Computed values

compound; symmetry; case; method; remark; formation energy with Fermi level in mid gap [eV]
ordered Mg0.8Cd0.2S; I-4m2; Cr substituting for Mg, at (0, 0, 0.4), Wyckoff 4e, for the growth condition that minimizes the defect's E_f; r²SCAN with HSE06 band edges; -; 0.95
BaBiFMg; P4/nmm; Bi on the F site, in the growth regime where the defect forms most readily; r²SCAN+rVV10 with HSE06 band edges; -; 4.05
Cu2MoSe4; P-42m; Mo on Se's site, in the growth that favours it most; r²SCAN+rVV10 with HSE06 band edges; -; 5.32
AlBCu2Se4; I-4; N substituting for Se, in the growth regime where the defect forms most readily; r²SCAN with HSE06 band edges; -; 2.35
1T-HfS2; P-3m1; W substituting for Hf, in the growth regime where the defect forms most readily; r²SCAN+rVV10 with HSE06 band edges; -; 2.00
polar orthorhombic O2Zr; -; Ru at an interstitial site, in the growth regime where the defect forms most readily; r²SCAN with HSE06 band edges; further charges may be stable; 4.25
Bi2Te3; C2/m; Bi on Te's site, site 4i at 0.43 0 0.14, in the growth that favours it most; r²SCAN+rVV10 with HSE06 band edges; -; 0.73
Sr3O(CO4); I4/mcm; S on O's site, site 16l at 0.12 0.62 0.33, in the growth that favours it most; r²SCAN with HSE06 band edges; -; 2.35
ScNbO4; Pnc2; N on O's site, site 4c at 0.34 0.74 0.57, in the growth that favours it most; r²SCAN with HSE06 band edges; further charges may be stable; 2.04
α-CaF2; -; interstitial F, in the growth regime where the defect forms most readily; r²SCAN with HSE06 band edges; -; -0.70
Mg2TeSe; Cm; Li on Mg's site, site 2a at 0.75 0 0.21, in the growth that favours it most; r²SCAN+rVV10 with HSE06 band edges; further charges may be stable; 0.34
RbDyO2; R-3m; interstitial Dy, in the growth that favours it most; r²SCAN with HSE06 band edges; further charges may be stable; 4.63
K4(H2P2O7)2·H2O; C2/c; H vacancy, Wyckoff position 8f (0.09, 0.3, 0.65), at the chemical potential limit most favorable to the defect; r²SCAN with HSE06 band edges; further charges may be stable; 0.05
chalcopyrite BeSiN2; I-42d; Li on Be's site, in the growth that favours it most; r²SCAN with HSE06 band edges; further charges may be stable; 1.63
LiNb3O8; Cmcm; O vacancy, 4c site (0, 0.92, 0.25), most favorable growth conditions for this defect; r²SCAN with HSE06 band edges; further charges may be stable; -0.53
SrLaMgTaO6; Pc; Mg vacancy, in the growth that favours it most; r²SCAN with HSE06 band edges; -; 1.20